First-principles data

Crystal  System  Theory  d_min(Au–O), q = +3 [Å]  off-center distance of the Au dopant, charge state +3 [Å]  d_min(Au–O), q = +2 [Å]  off-center distance of the Au dopant, charge state +2 [Å]  d_min(Au–O), q = +1 [Å]  off-center distance of the Au dopant, charge state +1 [Å]
hafnon (hafnium silicate)  Au(Hf) defect  HSE06  1.93  0.44  1.99  0.45  1.97  0.44